With DFT-PBE, we obtain for CoPd (P3m1) a lattice parameter a of 2.691 angstrom, a c of 12.81 angstrom, a ρ_calc of 10.26 g/cm³, an average nearest-neighbor distance ⟨dNN⟩ of 2.560 angstrom, a shortest Co–X distance (X in the first shell) of 2.427 angstrom and a maximum distance from Co to its first-shell neighbors of 2.691 angstrom.

Calculations on AlGaB4N6 (Pm) (-1% biaxial strain in the (001) plane) with DFT-r2SCAN yield a lattice parameter a of 4.734 angstrom, a length of lattice vector b of 2.738 angstrom, a c of 6.848 angstrom, a ρ_calc of 4.190 g/cm³, an average nearest-neighbor distance ⟨dNN⟩ of 1.590 angstrom and a shortest N–X distance (X in the first shell) of 1.502 angstrom.

With DFT-r2SCAN, we obtain for SnSi2CGe2 (Imm2, #44) a lattice parameter a of 3.801 angstrom, a length of lattice vector b of 11.21 angstrom, a c of 5.371 angstrom, a ρ_calc of 4.819 g/cm³ and an average nearest-neighbor distance ⟨dNN⟩ of 2.117 angstrom.

Calculations on PtNi3Si4 (Pmc21, #26) with DFT-PBE yield a lattice parameter a of 3.413 angstrom, a length of lattice vector b of 11.53 angstrom, a c of 5.304 angstrom, a ρ_calc of 7.695 g/cm³ and an average nearest-neighbor distance ⟨dNN⟩ of 2.318 angstrom.

With DFT-PBEsol, we obtain for Co3Cu4Al5 (Cmm2, #35) a lattice parameter a of 4.589 angstrom, a length of lattice vector b of 8.242 angstrom, a c of 8.110 angstrom, a ρ_calc of 6.127 g/cm³ and an average nearest-neighbor distance ⟨dNN⟩ of 2.342 angstrom.

With DFT-PBEsol, we obtain for Fe3N (P6322) (-1% biaxial strain in the (11-20) plane) a lattice parameter a of 4.555 angstrom, a c of 4.221 angstrom, a ρ_calc of 7.873 g/cm³, an average nearest-neighbor distance ⟨dNN⟩ of 1.869 angstrom, a shortest Fe–X distance (X in the first shell) of 1.868 angstrom and a maximum distance from Fe to its first-shell neighbors of 1.881 angstrom. Experimentally, unstrained Fe3N (P6322) has a density of 7.36 g/cm³. Experimentally, unstrained Fe3N (hexagonal, P6322) has a = 2.7 Å (hcp iron subcell).

Calculations on MnC2O6 (P21/c, #14) (-1.2% (001) biaxial strain) with r2SCAN+D3(BJ) yield a lattice parameter a of 4.650 angstrom, a length of lattice vector b of 6.632 angstrom, a c of 7.789 angstrom, a ρ_calc of 2.454 g/cm³, an average nearest-neighbor distance ⟨dNN⟩ of 1.351 angstrom and a shortest O–X distance (X in the first shell) of 1.267 angstrom.

With DFT-PBEsol, we obtain for Sr2HfRuO6 (P4/mmm, #123) (pressurized to 5 GPa) a lattice parameter a of 3.963 angstrom, a c of 7.966 angstrom, a ρ_calc of 7.311 g/cm³, an average nearest-neighbor distance ⟨dNN⟩ of 2.129 angstrom and an average nearest-neighbor distance at the 6-coordinate Ru site of 1.972 angstrom.

With DFT-r2SCAN, we obtain for PdNi7Ge4Si4 (Pm, #6) (under uniaxial strain of +1.6% in the [001] direction) a lattice parameter a of 5.309 angstrom, a length of lattice vector b of 6.707 angstrom, a c of 5.864 angstrom, a ρ_calc of 7.317 g/cm³, an average nearest-neighbor distance ⟨dNN⟩ of 2.308 angstrom and a shortest Si–X distance (X in the first shell) of 2.250 angstrom.

With PBE+D3(BJ), we obtain for Ga2TeSe (P-6m2) (-0.8% uniaxial strain along [1-100]) a lattice parameter a of 3.912 angstrom, a c of 16.29 angstrom, a ρ_calc of 5.297 g/cm³, an average nearest-neighbor distance ⟨dNN⟩ of 2.508 angstrom, a shortest Te–X distance (X in the first shell) of 2.635 angstrom and a maximum distance from Te to its first-shell neighbors of 2.638 angstrom.

Calculations on GeSi4C4Sn (Imm2, #44) (+2% (001) biaxial strain) with DFT-PBE yield a lattice parameter a of 3.191 angstrom, a length of lattice vector b of 18.37 angstrom, a c of 4.585 angstrom, a ρ_calc of 4.345 g/cm³, an average nearest-neighbor distance ⟨dNN⟩ of 2.009 angstrom and a shortest Si–X distance (X in the first shell) of 1.888 angstrom.

With DFT-PBEsol, we obtain for CrMoN2 (P-3m1, #164) a lattice parameter a of 2.766 angstrom, a c of 5.354 angstrom, a ρ_calc of 8.238 g/cm³, an average nearest-neighbor distance ⟨dNN⟩ of 2.053 angstrom, a shortest N–X distance (X in the first shell) of 2.021 angstrom and a maximum distance from N to its first-shell neighbors of 2.149 angstrom.

With DFT-r2SCAN, we obtain for K2GaBO4 (F-43m, #216) (pressurized to 5 GPa) a lattice parameter a of 7.453 angstrom, a ρ_calc of 3.573 g/cm³, an average nearest-neighbor distance ⟨dNN⟩ of 1.904 angstrom, a shortest O–X distance (X in the first shell) of 1.453 angstrom, a maximum distance from O to its first-shell neighbors of 1.453 angstrom and a volume change of -3.685 %.

With DFT-r2SCAN, we obtain for Ge6SiC5 (Cm, #8) (pressurized to 8 GPa) a lattice parameter a of 11.60 angstrom, a length of lattice vector b of 3.036 angstrom, a c of 9.470 angstrom, a ρ_calc of 5.741 g/cm³, an average nearest-neighbor distance ⟨dNN⟩ of 1.881 angstrom and a shortest C–X distance (X in the first shell) of 1.488 angstrom.

With DFT-PBEsol, we obtain for BaSrTi2O6 (Pm) a lattice parameter a of 3.959 angstrom, a length of lattice vector b of 3.926 angstrom, a c of 7.899 angstrom, a ρ_calc of 5.637 g/cm³, an average nearest-neighbor distance ⟨dNN⟩ of 2.061 angstrom and a conventional-cell β of 90.15 degrees.

With rev-vdW-DF2, we obtain for Sn3Si3C4Ge2 (P3m1) (-1% uniaxial strain along [1-100]) a lattice parameter a of 3.332 angstrom, a c of 20.76 angstrom, a ρ_calc of 5.238 g/cm³, an average nearest-neighbor distance ⟨dNN⟩ of 2.080 angstrom, a shortest C–X distance (X in the first shell) of 1.791 angstrom and a maximum distance from C to its first-shell neighbors of 2.094 angstrom.